Computed values

Calculations on Mo2W2S7Se [#156] with PBE+D3(BJ) yield an electron band mass of 0.56 m0.
With DFT (r2SCAN), we obtain for CrSi [#194] (spins alternating (0001) planes) a magnetization M of 0.00 μ_B/atom.
With DFT (PBE), we obtain for ZrPbO3 [#38] (-2.4% uniaxial strain along [100]) an electron band mass of 0.36 m0.
Calculations on trigonal Te with optB88-vdW yield a K0 of 27 GPa. When it is measured, the bulk modulus is 22 GPa (trigonal).